{"compound": "HgZnSeTe", "space_group": "R3m", "method": "Stillinger-Weber (force field)", "isotropic shear modulus μ (Hill approximation) [GPa]": 20.69, "E_Hill [GPa]": 54.98, "elastic stiffness constant C11 [GPa]": 79.53, "elastic stiffness constant C12 [GPa]": 38.67, "elastic stiffness constant C13 [GPa]": 38.27, "elastic stiffness constant C33 [GPa]": 91.98}
{"compound": "MgCd3Zn4O8", "space_group": "Cm", "method": "MACE-MPA-0 (machine-learned potential)", "isotropic shear modulus μ (Hill approximation) [GPa]": 29.52, "E_Hill [GPa]": 81.06}
{"compound": "HgZnSeS", "space_group": "R3m", "method": "Stillinger-Weber (force field)", "isotropic shear modulus μ (Hill approximation) [GPa]": 25.48, "E_Hill [GPa]": 67.99, "elastic stiffness constant C11 [GPa]": 100.5, "elastic stiffness constant C12 [GPa]": 51.10, "elastic stiffness constant C13 [GPa]": 49.22, "elastic stiffness constant C33 [GPa]": 116.7}
{"compound": "Ba4ZrTiSn2O12", "space_group": "I4/mmm", "method": "rigid-ion Morse (force field)", "isotropic shear modulus μ (Hill approximation) [GPa]": 91.87, "E_Hill [GPa]": 231.6, "largest normal-mode wavenumber at the simulation cell's Brillouin-zone center [cm-1]": 825.8, "mixing enthalpy with respect to P4/mmm Ba2TiSnO6 and P4/mmm Ba2ZrSnO6 [meV/atom]": -4.483, "VRH Poisson's ratio": 0.261, "polycrystalline longitudinal sound velocity [km s⁻¹]": 6.516}
{"compound": "PdNi2", "space_group": "P-3m1", "method": "EAM (force field)", "isotropic shear modulus μ (Hill approximation) [GPa]": 53.34, "E_Hill [GPa]": 142.5, "elastic stiffness constant C11 [GPa]": 233.2, "elastic stiffness constant C12 [GPa]": 108.5, "elastic stiffness constant C13 [GPa]": 91.98, "elastic stiffness constant C33 [GPa]": 248.1}
{"compound": "ordered Zn0.75Cd0.25O", "space_group": "Pm-3m", "method": "r2SCAN", "isotropic shear modulus μ (Hill approximation) [GPa]": 66.31, "E_Hill [GPa]": 176.9, "largest normal-mode wavenumber at the simulation cell's Brillouin-zone center [cm-1]": 548.9, "VRH Poisson's ratio": 0.334, "polycrystalline longitudinal sound velocity [km s⁻¹]": 6.067, "transverse sound velocity vt of the polycrystalline aggregate [km s⁻¹]": 3.030}
{"compound": "Mg2Al3InS8", "space_group": "R-3m", "method": "PET-OMAD-S (machine-learned potential)", "isotropic shear modulus μ (Hill approximation) [GPa]": 30.02, "E_Hill [GPa]": 79.73, "largest normal-mode wavenumber at the simulation cell's Brillouin-zone center [cm-1]": 396.8, "mixing enthalpy with respect to Fd-3m MgIn2S4 and Fd-3m MgAl2S4 [meV/atom]": 10.24}
{"compound": "L12 NiPt3", "method": "MACE-MPA-0 (machine-learned potential)", "isotropic shear modulus μ (Hill approximation) [GPa]": 75.51, "E_Hill [GPa]": 205.0, "alloy formation energy referenced to the Fm-3m phases of platinum and nickel [meV/atom]": -62.39}
{"compound": "In2CS", "space_group": "R3m", "method": "PBE", "isotropic shear modulus μ (Hill approximation) [GPa]": 28.25, "E_Hill [GPa]": 73.79, "elastic stiffness constant C11 [GPa]": 123.4, "elastic stiffness constant C12 [GPa]": 53.72, "elastic stiffness constant C13 [GPa]": 28.59, "elastic stiffness constant C33 [GPa]": 108.2}
{"compound": "LaSnPb2", "space_group": "P4/mmm", "method": "PBE", "isotropic shear modulus μ (Hill approximation) [GPa]": 22.48, "E_Hill [GPa]": 58.58, "largest normal-mode wavenumber at the simulation cell's Brillouin-zone center [cm-1]": 119.3, "mixing enthalpy with respect to Pm-3m LaPb3 and Pm-3m LaSn3 [meV/atom]": 5.826, "VRH Poisson's ratio": 0.303, "polycrystalline longitudinal sound velocity [km s⁻¹]": 2.919}
{"compound": "Hf3ZrW2N6", "space_group": "R3", "method": "SevenNet-0 (machine-learned potential)", "isotropic shear modulus μ (Hill approximation) [GPa]": 103.8, "E_Hill [GPa]": 272.8, "elastic stiffness constant C11 [GPa]": 355.3, "elastic stiffness constant C12 [GPa]": 156.5, "elastic stiffness constant C13 [GPa]": 160.8, "elastic stiffness constant C33 [GPa]": 584.5}
{"compound": "Ta2Ga3", "space_group": "P4/m", "method": "PET-MAD-S 1.6 (machine-learned potential)", "isotropic shear modulus μ (Hill approximation) [GPa]": 44.23, "E_Hill [GPa]": 119.7, "elastic stiffness constant C11 [GPa]": 195.1, "elastic stiffness constant C12 [GPa]": 105.7, "elastic stiffness constant C13 [GPa]": 112.3, "elastic stiffness constant C33 [GPa]": 173.7}
{"compound": "Zn3SeTe2", "space_group": "Cm", "method": "PBEsol", "isotropic shear modulus μ (Hill approximation) [GPa]": 24.52, "E_Hill [GPa]": 63.88, "VRH Poisson's ratio": 0.302}
{"compound": "Cd2AsCl", "space_group": "P3m1", "method": "PET-MAD-S 1.6 (machine-learned potential)", "isotropic shear modulus μ (Hill approximation) [GPa]": 10.32, "E_Hill [GPa]": 27.92, "elastic stiffness constant C11 [GPa]": 67.27, "elastic stiffness constant C12 [GPa]": 41.53, "elastic stiffness constant C13 [GPa]": 17.75, "elastic stiffness constant C33 [GPa]": 31.04}
{"compound": "Ga3Al2NP4", "space_group": "R3m", "method": "PET-OMat-S (machine-learned potential)", "isotropic shear modulus μ (Hill approximation) [GPa]": 46.35, "E_Hill [GPa]": 117.2, "elastic stiffness constant C11 [GPa]": 144.9, "elastic stiffness constant C12 [GPa]": 55.44, "elastic stiffness constant C13 [GPa]": 40.77, "elastic stiffness constant C33 [GPa]": 185.2}
{"compound": "CoNiGeSi", "space_group": "Pmc21", "method": "SevenNet-l3i5 (machine-learned potential)", "remark": "doubtful: it relaxed to a cell whose proportions differ from the given one's by over 8%", "isotropic shear modulus μ (Hill approximation) [GPa]": 44.80, "E_Hill [GPa]": 122.4, "VRH Poisson's ratio": 0.366, "polycrystalline longitudinal sound velocity [km s⁻¹]": 5.423, "transverse sound velocity vt of the polycrystalline aggregate [km s⁻¹]": 2.496, "Debye temperature from elastic wave velocities [K]": 359.7}
{"compound": "Ga2TeSe", "space_group": "P-6m2", "method": "PBEsol+D3", "remark": "doubtful", "isotropic shear modulus μ (Hill approximation) [GPa]": 19.98, "E_Hill [GPa]": 50.26, "elastic stiffness constant C11 [GPa]": 79.37, "elastic stiffness constant C12 [GPa]": 21.32, "elastic stiffness constant C13 [GPa]": 22.32, "elastic stiffness constant C33 [GPa]": 38.48}
{"compound": "RuNiSi2", "space_group": "Pmn21", "method": "MACE-MPA-0 (machine-learned potential)", "isotropic shear modulus μ (Hill approximation) [GPa]": 98.24, "E_Hill [GPa]": 251.5, "VRH Poisson's ratio": 0.280, "polycrystalline longitudinal sound velocity [km s⁻¹]": 6.843, "transverse sound velocity vt of the polycrystalline aggregate [km s⁻¹]": 3.783, "Debye temperature from elastic wave velocities [K]": 532.9}
{"compound": "BaSrTiSnO6", "space_group": "Pmmm", "method": "MACE-MPA-0 (machine-learned potential)", "isotropic shear modulus μ (Hill approximation) [GPa]": 88.21, "E_Hill [GPa]": 220.9, "largest normal-mode wavenumber at the simulation cell's Brillouin-zone center [cm-1]": 705.4, "VRH Poisson's ratio": 0.252, "polycrystalline longitudinal sound velocity [km s⁻¹]": 6.642, "transverse sound velocity vt of the polycrystalline aggregate [km s⁻¹]": 3.823}
{"compound": "ordered InP0.5Sb0.5", "space_group": "P3m1", "method": "PBE", "remark": "doubtful", "isotropic shear modulus μ (Hill approximation) [GPa]": 21.51, "E_Hill [GPa]": 55.58, "elastic stiffness constant C11 [GPa]": 73.66, "elastic stiffness constant C12 [GPa]": 34.12, "elastic stiffness constant C13 [GPa]": 23.20, "elastic stiffness constant C33 [GPa]": 92.90}
{"compound": "Li2CdGeO4", "space_group": "C2221", "method": "MACE-MPA-0+D3(BJ) (machine-learned potential)", "isotropic shear modulus μ (Hill approximation) [GPa]": 30.04, "E_Hill [GPa]": 79.98}
{"compound": "YScCu2", "space_group": "P4/mmm", "method": "PET-OMAD-S (machine-learned potential)", "isotropic shear modulus μ (Hill approximation) [GPa]": 36.57, "E_Hill [GPa]": 95.37, "mixing enthalpy with respect to Pm-3m YCu and Pm-3m ScCu [meV/atom]": 28.35, "VRH Poisson's ratio": 0.304, "polycrystalline longitudinal sound velocity [km s⁻¹]": 4.684, "transverse sound velocity vt of the polycrystalline aggregate [km s⁻¹]": 2.487}
{"compound": "Hf2Ti2C3N", "space_group": "R-3m", "method": "PET-OMAD-S (machine-learned potential)", "isotropic shear modulus μ (Hill approximation) [GPa]": 176.1, "E_Hill [GPa]": 425.4, "elastic stiffness constant C11 [GPa]": 474.4, "elastic stiffness constant C12 [GPa]": 124.7, "elastic stiffness constant C13 [GPa]": 134.4, "elastic stiffness constant C33 [GPa]": 445.8}
{"compound": "InGa3As3Sb", "space_group": "Cm", "method": "MACE-MPA-0 (machine-learned potential)", "isotropic shear modulus μ (Hill approximation) [GPa]": 24.87, "E_Hill [GPa]": 64.13, "VRH Poisson's ratio": 0.289, "HV (empirical estimate) [GPa]": 3.755, "polycrystalline longitudinal sound velocity [km s⁻¹]": 4.016, "transverse sound velocity vt of the polycrystalline aggregate [km s⁻¹]": 2.186}